{"formula": "Ba2SrIn2AsP3", "sg": "#8", "xc": "rev-vdW-DF2", "remark": "doubtful: it includes the strain energy of another functional's geometry", "ΔE_mix vs. C2/m Ba2SrIn2As4 and C2/m Ba2SrIn2P4 [meV per atom]": 5.633}